First-principles data

bare Rh(111), surface Rh atom (bonded to 9 Rh, and to C and W of the adsorbate; level with the adsorbate-free surface's top heavy atom; one of 3 alike) beside the adsorbed product of the step W(CO)5* → W(CO)4* + CO* (earlier: W(CO)6 dissociates at its bond to CO), coverage 1.01 per nm²; r²SCAN on r²SCAN+rVV10 geometries (remark: the product may have lower forms); Bader charge on Rh in the ground state: -0.09 e; Bader charge of Rh with the core hole (hole charge included): -0.20 e; difference between the highest and lowest initial-state Rh 3d5/2 shifts of like atoms: 0.17 eV